Task: estimate the r²SCAN + transition-state theory result for amorphous indium gallium zinc oxide (In:Ga:Zn = 5:1:3 in atomic ratio) with interstitial hydrogen (N = 168 atoms, sample 4) (remark: a learned potential made the glass; not checked against measurements).
Answer: ratio of proton to deuteron diffusion coefficients at 100 °C 2.0, ratio of proton to deuteron diffusion coefficients at 200 °C 1.7, ratio of proton to deuteron diffusion coefficients at 300 °C 1.6 and ratio of proton to deuteron diffusion coefficients at 400 °C 1.5

Task: estimate the r²SCAN + transition-state theory result for interstitial H in amorphous In-Si oxide (In:Si = 14:1) (152-atom sample no. 4) (remark: a learned potential made the glass; not checked against measurements).
Answer: ratio of proton to deuteron diffusion coefficients at 100 °C 5.2, ratio of proton to deuteron diffusion coefficients at 200 °C 3.3, ratio of proton to deuteron diffusion coefficients at 300 °C 2.5 and ratio of proton to deuteron diffusion coefficients at 400 °C 2.1